Task: estimate the PET-MAD-S 1.6 (machine-learned potential) result for BeInN (Cmce, #64).
Answer: lowest zone-centre optic mode frequency (negative when imaginary) 44.11 1/cm